DFT results

compound & symmetry & method & result \\
\hline
Mg14AlBi & Amm2 & r²SCAN & Al 3p PDOS at E_F (states/eV/Al atom) 0.40; Bi 6s PDOS at E_F (states/eV/Bi atom) 0.030; Bi 6p PDOS at E_F (states/eV/Bi atom) 0.24 \\
PdPtGe2 & P2_1/m & r²SCAN & Pd 4d PDOS at E_F (states/eV/Pd atom) 0.20; Pt 5d PDOS at E_F (states/eV/Pt atom) 0.19; Ge 4s PDOS at E_F (states/eV/Ge atom) 0.082; Ge 4p PDOS at E_F (states/eV/Ge atom) 0.21 \\
Au5Zn4Bi & P4/mmm & r²SCAN & Au 5d PDOS at E_F (states/eV/Au atom) 0.053; Zn 3d PDOS at E_F (states/eV/Zn atom) 0.005; Bi 6s PDOS at E_F (states/eV/Bi atom) 0.025; Bi 6p PDOS at E_F (states/eV/Bi atom) 0.35 \\
Sr2Rh3PdGe4 & P-4m2 & r²SCAN & Sr 4d PDOS at E_F (states/eV/Sr atom) 0.55; Rh 4d PDOS at E_F (states/eV/Rh atom) 0.87; Pd 4d PDOS at E_F (states/eV/Pd atom) 0.54; Ge 4s PDOS at E_F (states/eV/Ge atom) 0.062; Ge 4p PDOS at E_F (states/eV/Ge atom) 0.61 \\
CaAg2Sb2 & Cmcm & r²SCAN & Ca 3d PDOS at E_F (states/eV/Ca atom) 0.28; Ag 4d PDOS at E_F (states/eV/Ag atom) 0.076; Sb 5s PDOS at E_F (states/eV/Sb atom) 0.019; Sb 5p PDOS at E_F (states/eV/Sb atom) 0.56 \\
NdCuSi & P6_3/mmc & r²SCAN & Nd 5d PDOS at E_F (states/eV/Nd atom) 0.85; Cu 3d PDOS at E_F (states/eV/Cu atom) 0.079; Si 3p PDOS at E_F (states/eV/Si atom) 0.21 \\
PrCo2Ga & P2/m & r²SCAN & Pr 5d PDOS at E_F (states/eV/Pr atom) 0.43; Co 3d PDOS at E_F (states/eV/Co atom) 0.39; Ga 4s PDOS at E_F (states/eV/Ga atom) 0.038; Ga 4p PDOS at E_F (states/eV/Ga atom) 0.24 \\
Ni6Al2B & Fm-3m & r²SCAN & Ni 3d PDOS at E_F (states/eV/Ni atom) 0.59; Al 3p PDOS at E_F (states/eV/Al atom) 0.36; B 2p PDOS at E_F (states/eV/B atom) 0.19 \\
NiRh6Ir & C2/m & r²SCAN & Ni 3d PDOS at E_F (states/eV/Ni atom) 1.30; Rh 4d PDOS at E_F (states/eV/Rh atom) 1.08; Ir 5d PDOS at E_F (states/eV/Ir atom) 0.99 \\
LaScGe2 & Pnma & r²SCAN & La 5d PDOS at E_F (states/eV/La atom) 0.53; La 4f PDOS at E_F (states/eV/La atom) 0.098; Sc 3d PDOS at E_F (states/eV/Sc atom) 1.13; Ge 4s PDOS at E_F (states/eV/Ge atom) 0.019; Ge 4p PDOS at E_F (states/eV/Ge atom) 0.22 \\
SrAuCrTe3 & P21/m & r2SCAN+rVV10 & Sr 4d PDOS at E_F (states/eV/Sr atom) 0.019; Au 5d PDOS at E_F (states/eV/Au atom) 0.014; Cr 3d PDOS at E_F (states/eV/Cr atom) 0.10; Te 5s PDOS at E_F (states/eV/Te atom) 0.004; Te 5p PDOS at E_F (states/eV/Te atom) 0.047 \\
YZn & Cmcm & r²SCAN & Y 4d PDOS at E_F (states/eV/Y atom) 1.23; Zn 3d PDOS at E_F (states/eV/Zn atom) 0.013 \\
BaIr4Sn6 & I-42m & r²SCAN & Ba 5d PDOS at E_F (states/eV/Ba atom) 0.16; Ir 5d PDOS at E_F (states/eV/Ir atom) 0.20; Sn 5s PDOS at E_F (states/eV/Sn atom) 0.018; Sn 5p PDOS at E_F (states/eV/Sn atom) 0.18 \\
MgPt2Ag & I4/mmm & r²SCAN & Pt 5d PDOS at E_F (states/eV/Pt atom) 0.31; Ag 4d PDOS at E_F (states/eV/Ag atom) 0.069 \\
Ca2MgZn3Ga4 & P-4m2 & r²SCAN & Ca 3d PDOS at E_F (states/eV/Ca atom) 0.37; Zn 3d PDOS at E_F (states/eV/Zn atom) 0.015; Ga 4s PDOS at E_F (states/eV/Ga atom) 0.043; Ga 4p PDOS at E_F (states/eV/Ga atom) 0.63 \\
TiNb2AlB8 & P6/mmm & r²SCAN & Ti 3d PDOS at E_F (states/eV/Ti atom) 0.59; Nb 4d PDOS at E_F (states/eV/Nb atom) 0.62; Al 3p PDOS at E_F (states/eV/Al atom) 0.023; B 2p PDOS at E_F (states/eV/B atom) 0.071 \\
In4Sn4Bi & I4/mmm & r²SCAN & In 5s PDOS at E_F (states/eV/In atom) 0.13; In 5p PDOS at E_F (states/eV/In atom) 0.27; Sn 5s PDOS at E_F (states/eV/Sn atom) 0.081; Sn 5p PDOS at E_F (states/eV/Sn atom) 0.38; Bi 6s PDOS at E_F (states/eV/Bi atom) 0.040; Bi 6p PDOS at E_F (states/eV/Bi atom) 0.49 \\
Fr2K(CO3)2 & C2/m & r²SCAN & C 2p PDOS at E_F (states/eV/C atom) 0.00; O 2p PDOS at E_F (states/eV/O atom) 1.50 \\
SrLa5In6 & Immm & r²SCAN & Sr 4d PDOS at E_F (states/eV/Sr atom) 0.36; La 5d PDOS at E_F (states/eV/La atom) 0.82; La 4f PDOS at E_F (states/eV/La atom) 0.077; In 5s PDOS at E_F (states/eV/In atom) 0.036; In 5p PDOS at E_F (states/eV/In atom) 0.30 \\
Sc6NiIn2 & P-62m & r²SCAN & Sc 3d PDOS at E_F (states/eV/Sc atom) 0.77; Ni 3d PDOS at E_F (states/eV/Ni atom) 0.23; In 5s PDOS at E_F (states/eV/In atom) 0.015; In 5p PDOS at E_F (states/eV/In atom) 0.25 \\
Au4SnBi2Sb & I4/mmm & r2SCAN+rVV10 & Sb 5p PDOS at E_F (states/eV/Sb atom) 0.57 \\
AlV2Te4 & Fd-3m & r2SCAN+rVV10 & Al 3p PDOS at E_F (states/eV/Al atom) 0.019; V 3d PDOS at E_F (states/eV/V atom) 0.82; Te 5s PDOS at E_F (states/eV/Te atom) 0.004; Te 5p PDOS at E_F (states/eV/Te atom) 0.071 \\
Ag4Au7Ga & P-1 & r²SCAN & Ag 4d PDOS at E_F (states/eV/Ag atom) 0.040; Au 5d PDOS at E_F (states/eV/Au atom) 0.072; Ga 4s PDOS at E_F (states/eV/Ga atom) 0.070; Ga 4p PDOS at E_F (states/eV/Ga atom) 0.40 \\
LaCo4Sb12 & Im-3 & r²SCAN & La 5d PDOS at E_F (states/eV/La atom) 0.58; La 4f PDOS at E_F (states/eV/La atom) 0.11; Co 3d PDOS at E_F (states/eV/Co atom) 0.45; Sb 5s PDOS at E_F (states/eV/Sb atom) 0.062; Sb 5p PDOS at E_F (states/eV/Sb atom) 0.22 \\
γ-Nb4N3 & I4/mmm & r²SCAN & Nb 4d PDOS at E_F (states/eV/Nb atom) 0.52; N 2p PDOS at E_F (states/eV/N atom) 0.092 \\
Sc2Pd3Au3 & R32 & r²SCAN & Sc 3d PDOS at E_F (states/eV/Sc atom) 0.90; Pd 4d PDOS at E_F (states/eV/Pd atom) 0.19; Au 5d PDOS at E_F (states/eV/Au atom) 0.077 \\
Sc2HfRh3Si3 & Amm2 & r²SCAN & Sc 3d PDOS at E_F (states/eV/Sc atom) 0.48; Hf 5d PDOS at E_F (states/eV/Hf atom) 0.66; Rh 4d PDOS at E_F (states/eV/Rh atom) 0.51; Si 3p PDOS at E_F (states/eV/Si atom) 0.25 \\
Er5S7 & C2/m & r²SCAN & Er 5d PDOS at E_F (states/eV/Er atom) 0.22; S 3p PDOS at E_F (states/eV/S atom) 0.020 \\
Ba4AuAsO & Cmcm & r2SCAN+rVV10 & Ba 5d PDOS at E_F (states/eV/Ba atom) 0.38; Au 5d PDOS at E_F (states/eV/Au atom) 0.019; As 4s PDOS at E_F (states/eV/As atom) 0.005; As 4p PDOS at E_F (states/eV/As atom) 0.087; O 2p PDOS at E_F (states/eV/O atom) 0.014 \\
Sr3Ir4Zn2 & C2/m & r²SCAN & Sr 4d PDOS at E_F (states/eV/Sr atom) 0.24; Ir 5d PDOS at E_F (states/eV/Ir atom) 1.03; Zn 3d PDOS at E_F (states/eV/Zn atom) 0.017 \\
VFeB & Pmma & r²SCAN & V 3d PDOS at E_F (states/eV/V atom) 0.86; Fe 3d PDOS at E_F (states/eV/Fe atom) 0.65; B 2p PDOS at E_F (states/eV/B atom) 0.091 \\
Ta3Nb2B6 & Cmmm & r²SCAN & Ta 5d PDOS at E_F (states/eV/Ta atom) 0.41; Nb 4d PDOS at E_F (states/eV/Nb atom) 0.54; B 2p PDOS at E_F (states/eV/B atom) 0.064 \\